6-atom Bi nucleus on an Al(111) substrate, best structure from the search, no reaction with the substrate / RPBE (remark: the same calculation in r2SCAN+rVV10 missed its lab check) / binding energy per atom against isolated adatoms (positive if bound): -0.18 eV / energy to detach one atom as an isolated adatom: -0.33 eV / binding energy per atom against free atoms (positive if bound): 2.34 eV / energy to split into adsorbed clusters of 4 and 2 atoms: -0.20 eV / energy to split into adsorbed clusters of 3 and 3 atoms: -0.26 eV
H diffusion along the coincidence interface of Mo(110) with two sheets of graphene, coincidence lattice of 16:22 surface meshes, azimuthal rotation 6.2°, graphene strained by -0.1% and -2.6% / r2SCAN+rVV10 (remark: the same calculation in r2SCAN missed its lab check; an idealized interface) / migration barrier of the interstitial H (along [-111]): 0.85 eV / migration barrier of the interstitial H (along [1-12]): 0.85 eV
amorphous phase of Hf2Si2O5N2, one Ar atom, at one cell's bottleneck, in a ring of 4 Hf, 1 Si and 5 O atoms, centred 1.85 Å from the nearest atom of the undisturbed glass, closest contact Ar to Hf 2.42 Å / r2SCAN+rVV10 (remark: a learned potential made the glass; bonds of the glass change) / length of the hop over the barrier: 1.6 Å / largest net move of an atom of the glass in the hop over the barrier: 2.8 Å / barrier of that single hop from its shallower side (at coarser settings): 0.52 eV / barrier of that single hop from its deeper side (at coarser settings): 1.75 eV
Ag (Fm-3m), Ni solute / optB86b-vdW on r2SCAN geometries (remark: the same calculation in r2SCAN missed its lab check on differences between solutes) / equilibrium activation energy of diffusion by vacancies, from its most stable site: 1.91 eV
interstitial hydrogen in amorphous indium silicon oxide (In:Si = 14:1), E_F at the CBM, referenced to ½H2 / HISS (remark: a learned potential made the glass; the activation energy is too high, to judge by measurements on In-Ga-Zn oxides) / standard deviation over samples of the lowest formation energy plus long-range migration barrier (charge +1): 0.09 eV
amorphous HfO2 on amorphous InGaZnO4, Ga atom (bonded to 3 O at 1.91 to 2.00 Å and 1 In at 2.96 Å; 1.6 Å from the defect's centre; 6.6 Å into the amorphous InGaZnO4 from the other interface) at an O vacancy (charge 0; 6.5 Å into the amorphous InGaZnO4 from the interface) in a stack / r2SCAN ΔSCF on HSE06 geometries (remark: atoms' shifts narrowly missed their lab check; one small model of the interface) / core-level Ga 2p binding-energy shift (relative to the same atom without the defect): -0.50 eV
Pt adatom on freestanding pristine 1H-WSe2 monolayer, biaxially stretched by 6% / HSE06+rVV10 on r2SCAN+rVV10 geometries (remark: the same calculation in r2SCAN+rVV10 missed its lab check) / binding energy (at its deepest site, against the free atom, positive if bound): 4.45 eV / energy relative to the free atom (at the transition state for passing through): -2.76 eV
a shorted capacitor of wurtzite Al0.86Sc0.14N (0001) between N-ended MoN(0001) electrodes, 8 cation planes thick, ordered alloy with zigzag chains of the rarer cation, NiAs-type MoN strained to fit the film, abrupt single-domain model / HSE06 band edges on the r2SCAN+rVV10 line-up (remark: this method missed its lab check; an electrode reconstructed; sensitive to spin) / electron barrier (interface that the polarization points away from): 3.06 eV / electron barrier (interface that the polarization points toward): 3.79 eV / hole barrier (interface that the polarization points away from): 1.80 eV / hole barrier (interface that the polarization points toward): 1.07 eV